Simulation summary

Zr$_3$Si in I$\bar{4}$ (without spin polarization) was studied in r²SCAN, where its volumetric mass density equals 6.05 g/cc, its atomization energy per atom equals 6.01 eV per atom and its electronic DOS g(E$_F$) equals 1.097 per eV per atom.